First-principles data

According to DD-r2SCAN, tungsten replacing hafnium (WHf) in m-HfO2 (total spin moment of 1 μB in the +1 charge state and 2 μB in the 0 charge state) has a mass-weighted displacement ΔQ between the charge states (+1/0) of 1.76 amu^½ Å and a largest displacement of an atom between the charge states (+1/0) of 0.11 Å. According to HISS, the magnesium-tin pair (MgSi–SnSi) in alpha-quartz SiO2 (P3_221, #154) (spin state with total moment 1 μB for defect charge -1 and 0 μB for defect charge -2, metastable form of the defect at charge -2) has a mass-weighted displacement ΔQ between the charge states (-1/-2) of 9.38 amu^½ Å and a largest displacement of an atom between the charge states (-1/-2) of 0.59 Å. According to HSE06, O_i point defect near the interface of a-Al2O3 on a-InGaZnO4 (0.5 Å from interface 1 in a-InGaZnO4, bonded to 1 O for q = +2 and to 2 Ga + 1 Zn for q = -2) (remark: one site in one model; a metastable level; the glass itself may hold the carrier; includes a wider rearrangement of the stack; the defect moves or rebonds away from this site; this method missed its lab check; includes rebonding) has a mass-weighted displacement ΔQ between the charge states (0/-1) of 23.2 amu^½ Å. According to DD-r2SCAN, copper replacing hafnium (CuHf) in monoclinic hafnium zirconium oxide (HfZrO4) (Pc, #7) (total spin moment of 3 μB in the 0 charge state and 2 μB in the -1 charge state) (remark: the same atoms are lower as another defect; the spin is unsure) has a mass-weighted displacement ΔQ between the charge states (0/-1) of 3.35 amu^½ Å and a largest displacement of an atom between the charge states (0/-1) of 0.21 Å. According to DD-r2SCAN, selenium replacing oxygen (SeO) in alpha-Al2O3 (total spin moment of 0 μB in the +6 charge state and 1 μB in the +5 charge state) (remark: it has rearranged away from the named sites; an unsure charge correction) has a mass-weighted displacement ΔQ between the charge states (+6/+5) of 4.41 amu^½ Å and a largest displacement of an atom between the charge states (+6/+5) of 0.62 Å. According to r2SCAN, the silicon-vacancy pair (SiN–VN) in beta-Si3N4 (3-fold Si-coordinated N site (mean distance 1.73 Å) and 3-fold Si-coordinated N site (mean distance 1.74 Å), total magnetic moment 1 μB for q = +1 and 0 μB for q = 0, metastable configuration for q = +1) has a mass-weighted displacement ΔQ between the charge states (+1/0) of 1.66 amu^½ Å and a largest displacement of an atom between the charge states (+1/0) of 0.16 Å. According to HISS, a substitutional chlorine impurity (ClSi) in Si (total spin moment of 1 μB in the +2 charge state and 0 μB in the +1 charge state) (remark: the spin is unsure; may be a broken-symmetry spin state) has a mass-weighted displacement ΔQ between the charge states (+2/+1) of 2.48 amu^½ Å and a largest displacement of an atom between the charge states (+2/+1) of 0.36 Å. At the DD-r2SCAN level, platinum replacing gallium (PtGa) in gallium nitride (GaN) (total spin moment of 2 μB in the -1 charge state and 1 μB in the -2 charge state) shows a mass-weighted displacement ΔQ between the charge states (-1/-2) of 5.10 amu^½ Å and a largest displacement of an atom between the charge states (-1/-2) of 0.35 Å. According to HSE06, N on O's site in InGaZnO4 (P2/m) (with its cations ordered, on the O site with 2 Ga + 2 Zn neighbours at a mean 2.03 Å, net spin 2 μB at charge +1 and 1 μB at charge 0, in a metastable form at charge +1) (remark: one charge is never the lowest (negative U)) has a mass-weighted displacement ΔQ between the charge states (+1/0) of 2.27 amu^½ Å and a largest displacement of an atom between the charge states (+1/0) of 0.17 Å. According to HSE06, magnesium replacing silicon (MgSi) in 4H-SiC (k configuration on the Si sublattice, M(q = 0) = 2 μ_B, M(q = -1) = 1 μ_B) has a mass-weighted displacement ΔQ between the charge states (0/-1) of 0.71 amu^½ Å and a largest displacement of an atom between the charge states (0/-1) of 0.06 Å. At the HSE06 level, S on Ge's site in diamond-cubic Ge (Fd-3m) (net spin 1 μB at charge +1 and 0 μB at charge 0) (remark: it has rearranged away from the named sites) shows a mass-weighted displacement ΔQ between the charge states (+1/0) of 8.06 amu^½ Å and a largest displacement of an atom between the charge states (+1/0) of 1.07 Å. According to HSE06, a zinc monovacancy (VZn) in zinc oxide (ZnO) (total spin moment of 3 μB in the +1 charge state and 2 μB in the 0 charge state) has a mass-weighted displacement ΔQ between the charge states (+1/0) of 2.65 amu^½ Å and a largest displacement of an atom between the charge states (+1/0) of 0.16 Å.